With the study of adsorption in HSE06+D4 (starting from r²SCAN's structures), we obtain for the (010) face of monoclinic MgFeSi2N4 in Pc (slab: large) an adsorption energy E_ads of CO calculated using HSE06 with the D4 dispersion correction of -0.84 eV. Calculations on the (110) face of tetragonal ZnCoS2 in I-42d (slab: large) with the study of adsorption in HSE06+D4 (starting from r²SCAN+rVV10's structures) yield an adsorption energy E_ads of CO calculated using HSE06 with the D4 dispersion correction of -0.92 eV. Calculations on the (101) face of orthorhombic ZnSc2Se4 in Pnma (slab: large) with the study of adsorption in HSE06+D4 (starting from r²SCAN's structures) yield an adsorption energy E_ads of CO calculated using HSE06 with the D4 dispersion correction of -0.69 eV. With the study of adsorption in HSE06+D4 (starting from r²SCAN's structures), we obtain for the (100) surface of AgFeS2 in I-42d an adsorption energy E_ads of CO calculated using HSE06 with the D4 dispersion correction of -0.23 eV.